In2AlTe2S2 (P3m1) by PBE+D3(BJ) → formation energy -0.42 eV per atom
ordered Ta0.5Nb0.5O2 (Pmmm) by r2SCAN meta-GGA → formation energy -2.82 eV per atom
LiYVO4 (P4/nmm) by PBE+U → formation energy -2.94 eV per atom
Mg4PdO6 (R-3c) by DFT (PBE) → formation energy -1.88 eV per atom